formula & symmetry & case & theory & remark & result \\
\hline
monoclinic TiMo$_2$Si$_2$Ge$_4$ & C2, No. 5 & - & DFT-HSE06 & - & calculated band gap 0.00 eV \\
BaZn2GeSi & I4mm & neutral Zn-on-Si antisite, 25-atom cell, from the pure elements & r2SCAN+SOC & - & formation energy 0.23 eV \\
rhombohedral Zr$_3$VSe$_8$ & R-3m, No. 166 & nanosheet, 1 layer & r2SCAN+D3(BJ) & - & net magnetic moment 0.10 μB per atom \\
monoclinic ordered HMg$_{0.5}$Hg$_{0.5}$OF & Pm, No. 6 & - & DFT-r2SCAN & - & density 5.885 g/cm³; mean distance to the nearest neighbour 1.459 Å; lattice constant a 4.821 Å; lattice constant b 3.215 Å; lattice constant c 5.405 Å; β of the conventional cell 90.66 ° \\
monoclinic Hf$_4$TiCrC$_4$ & C2/m, No. 12 & neutral nitrogen in an interstitial position ($\mathrm{N_{i}}$), 30-atom cell & DFT-PBEsol & - & density of states within about 0.4 eV of the Fermi level 0.476 states/eV per atom \\
monoclinic Pd$_2$Au$_8$Al & C2/m, No. 12 & (100) surface plane, 13.8 Å film & DFT-HSE06 & - & calculated band gap 0.00 eV \\
rhombohedral KMo$_6$S$_8$ & R-3, No. 148 & - & DFT-r2SCAN & - & density of states within about 0.4 eV of the Fermi level 0.557 states/eV per atom \\
HfSi2C3 & P3m1 & B substituting for Si (site 3 of 4), 1 in 16 & DFT-PBEsol & - & calculated widest gap near the Fermi level 0.559 eV; calculated gap between filled and empty levels 0.000 eV \\
tetragonal ZrTiPd & P4/mmm, No. 123 & (101) surface plane, 12.2 Å film & r2SCAN+D3(BJ)-ATM & - & calculated band gap 0.00 eV \\
CsCl-type RuSi & Pm-3m & Mn substituting for Ru, 1 in 16 & DFT-HSE06 & - & density of states within about 0.4 eV of the Fermi level 0.101 states/eV per atom \\
enargite-type copper thiophosphate & - & substitutional tin impurity at the copper site ($\mathrm{Sn_{Cu}}$) (site 1 of 2), 1 in 12 & DFT-r2SCAN & - & calculated widest gap near the Fermi level 0.947 eV; calculated gap between filled and empty levels 0.000 eV \\
orthorhombic LaY$_3$In$_2$ & Pmc2$_1$, No. 26 & (110) surface plane, 14.0 Å film & HSE12 & doubtful: it includes the strain energy of another functional's geometry & surface energy 1.06 J/m² \\